formula & symmetry & system & theory & remark & result \\
\hline
O vacancy in monoclinic HfO2(010) stack with TiN(001) electrodes and 3.7 extra O per nm² & - & interface #1, 10.0 Å from the electrode's outermost atomic layer, in the monoclinic phase of HfO2, CN = 3 (Hf), 9.4×10¹³/cm² & LAK & one site in one model; includes a wider rearrangement of the stack; not checked against measurements & ΔEf at the gate-electrode Fermi level, O2 molecules as reference 6.29 eV; electrode scavenging energy for this O, substituting an interior N that is pushed to or towards the interface, negative if favorable 7.56 eV; E_scav(O), this site → pre-existing V_N in the electrode (negative = exothermic) 2.11 eV; segregation energy of this site's O to the nearer interface (negative = segregation favored) 4.02 eV \\
clean (111) surface of Rh & - & reaction AlCl3 → AlCl2* + Cl* (dissociative adsorption), A = 0.99 nm² per surface cell & r2SCAN+rVV10 & not checked against measurements; r2SCAN+rVV10's magnetism here may be an artefact & adsorption energy of the reactant before it reacts (negative values mean binding) -2.50 eV; E(product) − E(separated reactants) -2.60 eV; reaction energy at the most stable site found, from separated reactants to product -2.71 eV \\
isolated slab with 5 metal-atom layers built from bulk P21/c HfO2 in the (111) orientation & - & 49 Å² surface cell, 4 × (one O swapped for 2 F) on each of the top and bottom faces & r2SCAN+rVV10 & not checked against measurements & surface energy σ (mean of both faces, relative to the crystal and free HF and H2O at 0 K) -0.73 J/m²; total energy referenced to the monoclinic (P21/c) bulk crystal and isolated HF and H2O at T = 0 K -221.4 meV per cation; reaction energy ΔEr of the pristine film with HF, releasing H2O, per O replaced by 2 F (negative if favourable) -1.865 eV; magnitude of the vacuum-level offset between the two faces 0.00 eV; Δ(E_vac − E_VBM) relative to the bare film (bulk VBM, mean of the two faces) 2.60 eV \\
180° domain wall on (110) in polar orthorhombic (Pca21) Hf0.5Zr0.5O2 & - & with the tetragonal pattern kept and the polar layers in register, cations ordered in planes that alternate along a & LDA on r2SCAN+rVV10 geometries & not checked against measurements & domain wall formation energy per unit area 339.1 mJ/m²; barrier for rigid one-step wall motion, O staying in its cation tetrahedron 73.4 mJ/m² \\
Al-doped anatase TiO2 with 1 Al on the Ti sublattice and 1 H at interstitial sites per 8 f.u. & - & lowest in energy of the arrangements tried, cell shape and volume relaxed & r2SCAN+rVV10 & this method missed its lab check; these methods wrongly put other TiO2 phases below rutile & total energy referenced to the rutile polymorph 19.9 meV per formula unit \\
Si(100)-(2×1) with the dangling bond of every dimer atom saturated by one H & - & Cl atom (bonded to Nb; Cl-Nb 2.33 Å; one of 4 alike) of intact adsorbed NbCl5, surface concentration Γ = 0.85 nm⁻² & PBEsol ΔSCF on r2SCAN+rVV10 geometries & not checked against measurements; less sure, as electrons probably drifted into a level that the hole pulls down & Cl 2p3/2 core-level shift relative to Cl bonded to Nb in gas-phase NbCl5 (heavy-atom neighbor at 2.27 Å) -2.42 eV \\
Ta4N3 & I4/mmm & dissolved Al, an ordered alloy, rich limits set by the pure elements or spontaneous vacancies, ignoring other compounds & r2SCAN meta-GGA & this method missed its lab check & activation energy for Ta-vacancy-mediated diffusion at equilibrium under Ta-rich conditions, referenced to the most stable site 4.17 eV; equilibrium activation energy for diffusion by the Ta vacancy mechanism, relative to its most stable site (N-rich limit) 3.88 eV \\
sapphire (Al2O3) & - & arsenic on the aluminum site (AsAl) & r2SCAN with HSE06 band edges & - & zero-phonon line (ZPL) for electron capture at q = +2 4.28 eV; relaxation energy for electron capture in charge state +2 2.05 eV; mean phonon energy ħω for electron capture at q = +2 91 meV; lower limit on the Huang–Rhys factor for electron capture by a center of charge +2 22.4; classical electron capture barrier ΔEb (initial charge +2) 0.61 eV; luminescence band width at 300 K for capture of an electron by the defect with charge +2 1.05 eV \\
LuNiSn4 & Cmmm & r2SCAN structure, axes a < c < b & r2SCAN + Boltzmann transport with a constant mean free path & this method missed its lab check; the bands' parts of the mean Hall coefficient nearly cancel, so unequal scattering could change even its sign; so anisotropic that a polycrystal's value can lie far from the mean & apparent Hall density at T = 295 K based on the magnitude of the average RH 2.56 ×10²² cm⁻³; μH/λ at 295 K (mean free path λ in nm) 1.24 cm²/(V s) \\
gas-phase protolysis Si(CH3)3(N(CH3)2) + HI → SiI(CH3)2(N(CH3)2) + CH4 & - & - & transition-state theory with Eckart tunneling on ωB97M-V//ωB97X-D3(BJ) & this method missed its lab check on rates & log10 P_rxn (per collision, T = 100 °C, high-pressure limit) -20.0; log10 P_rxn (per collision, T = 200 °C, high-pressure limit) -16.8; log10 P_rxn (per collision, T = 300 °C, high-pressure limit) -14.7; log10 P_rxn (per collision, T = 400 °C, high-pressure limit) -13.2 \\
AuAl & No. 11 & off-center C on the Au site, 2e Au sublattice, 1st-neighbour Al at 2.61 Å, β = 92° & r2SCAN + defect scattering theory & not checked against measurements; a host atom left its site as it relaxed; may depend on the cell's size & direction-averaged residual resistivity per atomic percent in the dilute limit 29.2 μΩ cm per at.%; residual resistivity increase per at.% of defects along [100], dilute limit 44.1 μΩ cm per at.%; b-axis residual resistivity per atomic percent in the dilute limit 27.3 μΩ cm per at.%; residual resistivity increase per at.% of defects along [001], dilute limit 16.1 μΩ cm per at.% \\
gaseous GaF2 & - & name: gallium difluoride & ωB97M-V//ωB97X-D3(BJ) & - & Ga 4s character of the added electron's orbital in the geometry-optimised anion 57 %; F 2p character of the added electron's orbital in the geometry-optimised anion 24 %; Ga 4p character of the added electron's orbital in the geometry-optimised anion 13 %; fraction of the relaxed anion's excess-electron orbital outside the occupied free-atom shells 6 %; root-mean-square orbital radius r_rms of the excess electron (relaxed anion) 1.8 Å \\
Pca2₁ HfO2 with 6.25% Cd on cation sites, compensated by vacancies on 3.12% of O sites & - & fully relaxed, one Hf30Cd2O62 SQS, uniform switching through the tetragonal P4_2/nmc structure & DFT-LDA & not checked against measurements; the tetragonal structure is distorted & barrier height for polarization switching 57.2 meV per formula unit; energy of the switched state relative to the initial state, with the dopant sites unchanged 29.1 meV per formula unit; spontaneous polarization Ps (half the switched charge along c) 48.6 μC/cm2 \\
amorphous oxide with a metal composition of In:Ga:Zn = 1:2:1 & - & metal with a share of the trapped electrons at interstitial H (charge -1; with two electrons trapped on metals) & LAK ΔSCF on r2SCAN geometries & not checked against measurements; a learned potential made the glass; without the cell's charged background, about 0.2 eV higher per unit of positive charge; some sites may ionize in a larger cell; some sites include a lasting rearrangement of the glass; most sites are probably less stable than at charge +1 & mean Zn 2p core-level binding-energy shift over 4 Zn sites (relative to the Zn mean in the defect-free film) -0.32 eV; lowest Zn 2p chemical shift from the mean zinc binding energy in the defect-free film (4 sites where the atom is zinc) -0.66 eV; Zn 2p chemical shift with respect to the average Zn 2p binding energy in the defect-free film, highest of 4 sites where that atom is zinc 0.12 eV \\
charge-compensated Lu-doped tetragonal ZrO2 (P42/nmc) with Lu on 6.25% of cation sites and vacancies on 1.56% of O sites & - & -2% biaxial strain relative to the polar phase's (111) plane, lowest-energy orientation for this phase, one Zr30Lu2O63 SQS cell & r2SCAN meta-GGA & the same calculation in r2SCAN+rVV10 missed its lab check; the tetragonal cell is distorted, and is tetragonal only on average & direction-averaged clamped-strain static permittivity 41.4; clamped out-of-plane static dielectric constant, with the fourfold axis tilted about 55° from the normal 51.8; lowest principal clamped static permittivity ε^S 19.8; intermediate principal clamped static permittivity ε^S 38.0; greatest principal value of the static relative permittivity tensor at zero strain change 66.5 \\
CH3CCC(CH3)O on Al/Ni-terminated NiAl(110) & - & - & rev-vdW-DF2 & - & shortest C–Ni bond length between adsorbate and surface 1.96 Å; shortest C–Al bond length between adsorbate and surface 2.08 Å; shortest O–Al bond length between adsorbate and surface 1.89 Å; maximum C–C bond distance in the adsorbate 1.53 Å; d_C–O of the adsorbed species 1.30 Å \\
Hf0.5Zr0.5O2:Gd,Ge (P21/c monoclinic), Gd on 6.25% and Ge on 3.12% of cation sites, compensating vacancies on 1.56% of O sites & - & 0 GPa, Zr15Hf14Gd2GeO63 quasirandom supercell, single configuration & r2SCAN+rVV10 & - & average Bader charge per Gd atom 2.20 e; average Bader charge per Hf atom 2.72 e; average Bader charge per Zr atom 2.68 e; average Bader charge per Ge atom 2.46 e; average Bader charge per O atom -1.35 e \\
V_Si defect in the near-interface region of SiO2-on-Si0.75Ge0.25(001) with Si0.75Ge0.25 pseudomorphically strained to Si & - & in Si0.75Ge0.25, 2.0 Å from interface 2, bonded to 4 Si atoms & HSE06 hybrid DFT & one site in one model; shallow levels aren't counted; the defect moves or rebonds away from this site; includes a wider rearrangement of the stack & charge state stable throughout the band gap of Si0.75Ge0.25 0.00 e \\
Ga3≡N• dangling bond near the Al2SiO5/GaN(0001) interface & - & 1.1 Å into the GaN from interface 2, the N face, (000-1), of GaN against Al2SiO5, total charge 0, reaction: N• + H2 → N-H + H & r2SCAN+rVV10 & one path at one site in one model; the start was held apart, and is no minimum; the released atom ends up bonded, not free; not checked against measurements & energy change from the isolated neutral dangling bond and gaseous H2 to the initial state 0.56 eV \\
a 2-atom Rh cluster on β-Si3N4(10-10) with 4.5 NH2 and 4.5 NH per nm² & - & lowest form found, unreacted with the surface & HSE06+D3(BJ)//r2SCAN+rVV10 & the same calculation in r2SCAN+rVV10 missed its lab check; may include a change of the surface itself; an atom lies within the surface & binding energy per atom relative to free atoms (positive = bound) 2.13 eV \\
shorted ferroelectric capacitor with P4mm PbTiO3(001) meeting the terminal Rh plane of RhAl(001) at both interfaces & - & 17 cation layers, TiO2-terminated, CsCl-type RhAl strained to match the film, abrupt interfaces, single domain, layers numbered from the interface the polarization points away from & r2SCAN+rVV10 & not checked against measurements; the electrode is strained by up to 7.8% & DOS at the Fermi level in cation layer 13 0.090 per eV per cation; DOS at the Fermi level in cation layer 14 0.0039 per eV per cation; DOS at the Fermi level in cation layer 15 0.39 per eV per cation; DOS at the Fermi level in cation layer 16 0.040 per eV per cation; DOS at the Fermi level in cation layer 17 0.27 per eV per cation \\
nitrogen substituting for oxygen in amorphous indium gallium oxide with In:Ga = 1:2 & - & in place of an O atom that was bonded to four Ga atoms at 1.88, 1.94, 2.03 and 2.07 Å & HSE06 hybrid DFT & a learned potential made the glass; not checked against measurements, and a related check on crystals missed; the RPA puts such levels lower in energy; one site in one model & (+/-) charge transition level below the CBM 1.05 eV \\
amorphous oxide with a metal composition of In:Ga:Zn = 2:1:1 & - & H atom (neighbours Zn at 1.73 Å (which has 4 O); nearest O at 2.36 and 2.38 Å) with the most spin in its sphere at interstitial H (charge 0; as H on metal; nearest metals Zn at 1.7 Å, In at 2.5 Å, Ga at 2.6 Å, In at 2.7 Å and In at 2.7 Å) & r2SCAN meta-GGA & a learned potential made the glass; this form is never the stable one in HSE06 & ¹H isotropic hyperfine coupling constant 836 MHz; principal ¹H hyperfine coupling constant of least magnitude 834 MHz; principal ¹H hyperfine coupling constant of intermediate magnitude 836 MHz; largest-magnitude principal value of the ¹H hyperfine tensor 837 MHz \\
Pca2₁ ZrO2 with 18.8% Fe on cation sites, compensated by vacancies on 4.69% of O sites & - & no applied stress, random alloy modelled by one Zr26Fe6O61 SQS, single-domain, axis convention: 1 the longest axis, 3 parallel to P on the fluorite-referenced branch & HSE06 hybrid DFT & not checked against measurements & 33 component of the piezoelectric stress tensor e -2.25 C/m²; 31 component of the piezoelectric stress tensor e -2.51 C/m²; 32 component of the piezoelectric stress tensor e -2.08 C/m²; 15 component of the piezoelectric stress tensor e -0.41 C/m²; 24 component of the piezoelectric stress tensor e 0.45 C/m² \\